ωB97M-V/SMD//B3LYP-D4 with no outer waters run on [Sr(NH₂OH)(OH)(H₂O)₆]+ (solvent: water), dodecahedral, singlet, ligand bound by 1 amine N, protonated at O on N; ligand, in any protonation state: hydroxylamine finished: Wiberg bond order between strontium and the ligand's amine nitrogen = 0.06, Wiberg bond index (WBI) between Sr and the hydroxo ligand = 0.07, lowest Sr–OH2 Wiberg bond index = 0.04, largest Sr–water Wiberg bond order = 0.05